Calculated properties

r2SCAN+rVV10 predicts that KNi2BeAs (space group I4/mmm, no. 139) has a volume per atom of 18.7 Å3/atom.

r2SCAN+rVV10 predicts that NaFeN (space group P4/nmm, no. 129) has an E_f of -0.05 eV per atom.

r2SCAN+rVV10 predicts that Rb4Pb2Hf3O7 (space group P-1, no. 2) has an E_f of -2.53 eV per atom.

r2SCAN+rVV10 gives LaI2Br (space group P-1, no. 2) an E_f of -1.92 eV per atom.